DFT results

With PET-OMat-S (machine-learned potential), we obtain for Hg2MgZnS4 (No. 156) (1:1 superlattice) a G_VRH of 20.27 GPa, a VRH-averaged elastic modulus E of 53.97 GPa and a Γ-point frequency of the computational cell's topmost phonon branch of 352.5 cm⁻¹.
Calculations on ThNCl (No. 129) with r2SCAN meta-GGA yield a formation energy per atom of -2.45 eV atom⁻¹.